DFT results

monoclinic Cd2 Cs2 Sn1 Te4 in C2/m, monoclinic | DFT-r2SCAN | average volume per atom 39 Å³ per atom